Simulation summary

Calculations on RhCoHgAl (F-43m) with PBEsol+DMFT yield a largest lasting moment of a d shell in the paramagnet of 0.489 μB, a largest instantaneous moment of a d shell of 1.462 μB and a mass enhancement of the quasiparticles of 1.824.